Calculated properties

formula, system, functional, remark, segregation energy from a substitutional site in bulk IrAl (negative if bound) (most stable site) [eV]
Cu_Ir at the Σ3 (111)[1-10] STGB in CsCl-type IrAl, area per solute atom of 0.62 nm², GGA-PBEsol, not checked against measurements, -0.52
Al substituting for Ir at the metastable form of the coincidence interface of IrAl(110) with O-terminated α-quartz SiO2(0001), "single antisite per 1.27 nm², domain-matched 10:6 in surface cells, rotated 0°, residual strain of 1.4% and -0.6% in the SiO₂", RPBE, "not checked against measurements; an idealized interface, with no sites tried inside the SiO2; the partner has distorted; the clean interface may be only metastable", -5.08